Within r²SCAN, tetragonal IrCaSb2 (P4/nmm) is found to have a shear modulus of 36.4 GPa, a Young's modulus of 92.0 GPa, a Poisson ratio of 0.26, a density of 8.34 g/cm³, a hydrostatic bulk modulus of 61.8 GPa and a universal anisotropy index of 0.72.
Within r2SCAN + spin-orbit coupling, GaCrVO6 (P42nm) is found to have an orbital moments (spins along c, Cr) of -0.027 μB, an orbital moments (spins along c, V) of -0.003 μB, an orbital moments (spins along a, Cr) of -0.030 μB and an orbital moments (spins along a, V) of -0.001 μB.
Within r2SCAN+rVV10, orthorhombic RhPt2Rb2S4 (Fmmm) is found to have a volume of 24.1 Å³/atom.
Within r2SCAN+U, monoclinic K2CrCO7P (P2_1/m) is found to have a Curie Weiss temperature of -7.2 K.